Simulation summary

Q: What does rev-vdW-DF2 give for the CO<sub>2</sub>* → CO* + O* step on Mo<sub>3</sub>Si(110) with Si termination and 3.0 CO per nm² preadsorbed (lateral cell area: 1.35 nm²)?
A: The r(C···O) of the scissile bond in the transition structure is 1.58 Å, the imaginary frequency of the transition state (magnitude, rigid slab) is 178 cm^-1, the net adsorbate charge at the transition state from Bader analysis is -1.29 e and the E<sub>ZPE</sub>(TS) − E<sub>ZPE</sub>(IS) is -0.05 eV.